Calculated properties

Calculations on HfZrSeO5 [Pm] (-1.5% uniaxial strain along [010], other dimensions held) with MVS (remark: doubtful) yield an average electron effective mass of 0.71 m_0.